{"compound": "bare W(110)", "system": "reaction Hf(MeCp)2Me(OMe) → C14H19HfO* + H* (by C-H scission; Hf(MeCp)2Me(OMe) = methoxo(methyl)bis(methylcyclopentadienyl)hafnium) at a full inhibitor layer of trimethoxy(propyl)silane (bound by Si(nPr)(OMe)3 → SiC5H13O2* + CH2O* + ½ H2; 2.0 per nm²), 1.48 nm² cell, gas at 10 Pa", "method": "transition-state theory on optB88-vdW//r2SCAN+rVV10", "remark": "not checked against measurements; a product has no bond to the surface, and might desorb; the reference layer relaxed to a lower form; with estimated vibrations", "lg(k_rev/s⁻¹), T = 250 °C": 4.5}